First-principles data

clean Si(111)-2×2 with adatoms, band of the antisymmetric Si-H stretch of SiH2 bonded to two Si (one mode per cell) at the reacting site after the step Si2H6(g) → Si2H5* + H* (at an adatom and the nearest rest atom (bare Si and bare Si)), simulation cell of 1.5 nm²; GGA-PBEsol (remark: the product may have lower forms); harm. freq.: 2117 cm⁻¹